Crystal & System & Theory & Remark & Result \\
\hline
gas-phase dissociation Zr(CF3)Cl3⁺ (rearranged) → ZrCl3⁺ + CF3 & - & ωB97M-V//ωB97X-D3(BJ) & not checked against measurements & dissociation energy at 0 K 1.05 eV \\
amorphous Al2O3 surface bearing 7.2 OH groups per nm² & reaction O-H* + MoO2Cl2 → O-MoO2Cl* + HCl at a full inhibitor layer of 1,2-ethanedithiol (bound by ethanedithiol + OH* → C2H5S2* + H2O; 2.7 per nm²), less one molecule per cell,, 1.11 nm² cell & optB88-vdW//r2SCAN+rVV10 & not checked against measurements; one patch of a glass that a learned potential made; the slab has a lower form & transition-state energy (relative to the separated reactants) -0.42 eV; activation barrier (from the adsorbed state) 1.09 eV; reaction energy (from the separated reactants to the adsorbed products) -1.08 eV; reaction energy (from the separated reactants to the separated products) -0.43 eV \\